DFT results

Q: What does MACE-MPA-0 (machine-learned potential) give for ZnCdTiSnO6 (R3)?
A: The VRH shear modulus G is 38.24 GPa, the Hill-averaged Young's modulus is 96.14 GPa, the c11 is 229.2 GPa, the c12 is 99.23 GPa, the c13 is 26.27 GPa and the c33 is 44.45 GPa.

Q: What does PET-OMat-S (machine-learned potential) give for a trigonal Pd₂AgSn₂(112̄0) slab (P3m1) (4.4 Å film)?
A: The surface energy γ is 0.73 J/m2.

Task: estimate the r2SCAN+D3(BJ) result for monoclinic ordered Sn₀.₅Ge₀.₅Se₂ (P2/m).
Answer: formation energy per atom -0.29 eV/atom

Q: What does PBE0@PBE give for a trigonal Ge₃SSeTe(112̄0) slab (P3m1) (5.9 Å film)?
A: The calculated electronic band gap is 1.59 eV.

Q: What does HSE give for trigonal Cd₆SSe₃Te₂ (P3m1)?
A: The calculated maximum bandgap in the neighbourhood of the Fermi energy is 0.938 eV and the calculated HOMO-LUMO gap is 0.938 eV.

Q: What does DFT-LDA give for a nanosheet of TiMoTe₂Se₂?
A: The ionization potential (IP) is 5.33 eV.

Q: What does DFT-LDA give for a rhombohedral PbSnS₂(112̄0) slab (R3̄m) (8.4 Å film)?
A: The calculated smallest direct gap is 1.145 eV.

Q: What does DFT-LDA give for tetragonal Ti₄H₅ (P4̄2m)?
A: The density of states N(E) averaged over approximately E_F ± 0.4 eV is 0.568 states/eV per atom.

Q: What does PET-MAD-S 1.6 (machine-learned potential) give for a neutral Ga antisite on the In site (next to 4 As) in trigonal In₂GaPAs₂ (P3m1) (24-atom cell, from the pure elements)?
A: The formation energy E_f is -0.18 eV.

Task: estimate the GGA-PBEsol result for rhombohedral ScGaO₃ (R3c).
Answer: lattice parameter a 5.166 Å, unit-cell parameter c 13.72 Å, theoretical density 5.111 g cm⁻³, mean nearest-neighbour (NN) spacing 1.959 Å and smallest interatomic separation 1.934 Å

Q: What does r²SCAN give for a monoclinic Ag₂AlGaAs₂I₂(100) slab (C2) (6.1 Å film)?
A: The ionization potential (IP) is 4.95 eV.

Q: What does PET-OMAD-S (machine-learned potential) give for monoclinic Mg₃ZnGe₄Te₁₂ (Pm)?
A: The volume is 28.7 Å^3/atom.